Simulation summary

Compound & Space group & Theory & Formation energy [eV per atom] \\
\hline
TiCaSiF2 & P3m1 & r²SCAN & -2.2 \\
Ta2ZrMg5N8 & Cm & r²SCAN & -1.3 \\